Calculated properties

interstitial O near the interface of amorphous SiO2 on monolayer MoS2 (0.1 Å into the monolayer MoS2 from interface 1, bonded to 1 S at charge 0, bonded to 1 S at charge -2) was studied in r²SCAN+rVV10 (remark: one site in one model; includes a wider rearrangement of the stack; not converged with the cell's size; a charge may be bound only by the small cell; the same calculation in HSE06 missed its lab check), where its effective U for charge state -1 equals 0.09 eV. Within TASK, interstitial oxygen near the interface between amorphous HfO₂ and the underlying amorphous In₂O₃ (a-In₂O₃ side, 1.4 Å from interface 1, nearest neighbors 2 In and 1 O (q = +2), 4 In (q = -2)) (remark: one site in one model; not converged with the cell's size; the same calculation in HSE06 missed its lab check) is found to have an effective U for charge state -1 of -0.89 eV.